Calculated properties

Calculations on InAg<sub>2</sub>Au<sub>3</sub>(001) in No. 10 (12.8 Å film) with HSE06 yield a calculated band gap of 0.00 eV. In experiments on bulk NbC0.5 (alloy, orthorhombic), the band gap is 0 eV (a metal, no gap). With rev-vdW-DF2, we obtain for β-Nb<sub>2</sub>C(11-20) (10.8 Å film) a calculated band gap of 0.00 eV. Calculations on B<sub>4</sub>PAsSb<sub>2</sub>(11-20) in No. 160 (7.0 Å film) with HISS yield a calculated band gap of 1.43 eV. Calculations on K2AlF6 in P-3m1 with HSE06 (remark: doubtful: a missing or small moment may come from starting with too little spin, or none) yield a calculated band gap of 0.00 eV. Calculations on the (010) surface of FrHPo in Amm2 (9.4 Å film) with HSE06 yield a calculated band gap of 0.00 eV. Calculations on SnAu<sub>2</sub>Pd<sub>3</sub>As<sub>2</sub> in No. 8 with HSE06 yield a calculated band gap of 0.00 eV. Calculations on ZrIn<sub>2</sub>Te<sub>3</sub> in No. 12 with HSE06 yield a calculated band gap of 0.00 eV. Calculations on InAg<sub>2</sub>Ca in No. 194 with SOGGA yield a calculated band gap of 0.00 eV.